Relaxed structures from a DFT study of the recoil ejection of HfF from the surface of a rearranged form of amorphous HfO2 with F, then modified (O replaced by 2 F: 0.8 per nm²)

They can include metastable forms, forms that only their symmetry keeps from distorting, and reference structures, such as a clean host or a free molecule. Many lattices were held, and may come from another functional. Learned potentials proposed many of the starting structures, and made any amorphous part.

A slab (10 F, 6 H, 28 Hf and 54 O atoms), relaxed in r2SCAN with the first 49 atoms held:
98
Lattice="11.0452 0 0 -0.3012 10.8186 0 0 0 26.6" pbc="T T F"
H 3.936 6.808 2
O 4.147 7.473 2.655
H 0.503 1.544 3.021
H 2.618 3.776 3.005
O 1.034 0.885 3.479
O 1.971 3.436 3.627
H 6.892 8.544 3.691
O 1.544 9.102 3.869
O 9.528 8.735 4.066
Hf 3.057 7.979 4.209
H 4.377 10.627 4.22
O 2.018 6.307 4.3
O 4.565 9.685 4.311
O 6.901 8.257 4.61
Hf -0.088 9.996 4.558
O 10.165 4.413 4.75
Hf 2.333 1.742 4.914
O 4.261 1.958 4.916
Hf 1.026 4.792 4.981
H 6.879 6.044 4.958
O 9.872 0.572 5.287
O 6.962 5.309 5.578
O 7.571 2.533 5.751
Hf 8.725 8.243 5.782
O 1.72 0.124 5.932
Hf 5.617 9.168 6.042
O 1.548 3.061 6.13
Hf 8.717 4.309 6.109
O 3.958 7.954 6.117
Hf 5.618 2.347 6.356
O 9.403 6.454 6.39
O 10.53 9.066 6.431
O 5.564 0.263 6.567
Hf 8.797 1.012 6.78
O 7.66 9.826 6.836
O 0.983 5.385 6.872
O 5.046 4.194 6.951
O 6.887 7.56 6.973
O 9.74 2.813 7.216
Hf 6.206 5.764 7.69
O 1.466 8.172 7.661
Hf 0.733 10.249 7.7
Hf -0.152 6.857 7.828
Hf 0.517 3.438 7.92
O 7.726 4.499 7.956
O 4.279 2.079 8.061
O 6.846 1.814 8.203
Hf 3.387 7.977 8.179
O 5.192 9.052 8.168
O 10.034 0.154 8.232
O 1.009 1.483 8.346
O 4.202 6.12 8.356
Hf 5.156 0.306 8.606
O 10.322 5.048 8.62
O 2.816 10.217 8.577
O 9.341 8.111 8.731
Hf 7.334 8.738 8.743
Hf 4.122 3.986 8.892
O 2.15 3.963 9.117
O 6.738 6.899 9.4
O 6.662 10.528 9.446
Hf 7.534 3.064 9.539
O 5.937 4.496 9.715
O 0.485 9.861 9.846
Hf 10.836 1.036 10.002
O 0.29 6.948 9.967
O 2.86 8.079 10.144
O 8.9 1.673 10.15
O -0.009 3.153 10.2
O 4.518 0.198 10.543
Hf 10.225 5.182 10.594
Hf 9.885 8.537 10.705
Hf 2.354 10.261 10.721
O 7.875 8.942 10.772
O 3.95 2.939 10.892
O 8.387 4.368 10.851
O 1.652 1.287 11.031
O 6.594 1.954 10.986
Hf 7.912 0.169 11.111
Hf 1.894 3.424 11.084
O 3.202 5.354 11.104
Hf 7.075 5.92 11.056
O 8.95 6.697 11.271
O 9.619 10.539 11.391
Hf 1.893 6.916 11.458
O 0.77 5.082 11.76
Hf 4.937 1.575 11.977
F 5.443 6.668 12.082
F 0.038 7.877 12.256
F 2.158 8.949 12.259
F 6.239 4.516 12.4
F 6.545 0.156 12.667
F 3.482 0.407 12.734
Hf 4.253 4.933 12.856
F 2.575 3.697 13.065
F 2.859 6.529 13.239
F 4.835 2.915 13.5
F 4.678 5.427 14.628
